According to DFT-HSE06, AlCoRuMo (Pmmm) (on the lattice of TaRuCoAl) has a computed band gap of 0.00 eV.
At the HISS level, InIr4Ca2Ge3 (P-4m2) (-3.6% uniaxial strain along [001]) shows a computed band gap of 0.00 eV.
According to DD-RSH-CAM, C5H4As2O3Se2 (P-1) (at 2 GPa) has a computed band gap of 3.02 eV.
At the r2SCAN+D4 level, C6H9BF3NO (P2_1/c) shows a computed band gap of 4.12 eV.
According to r2SCAN+D3(BJ), Sn2Ta2S7Se (P3m1) has a computed band gap of 0.00 eV.
According to r2SCAN+SOC, In6Mg2SrBa (C222) (-4.5% biaxial strain in the (001) plane) has a computed band gap of 0.00 eV.
According to DFT-HSE06, Ta3NaK2O9 (P-3m1) (-2.4% biaxial strain in the (0001) plane) has a computed band gap of 3.57 eV.
At the DFT-HSE06 level, CaInNO (Pca21) shows a computed band gap of 2.01 eV.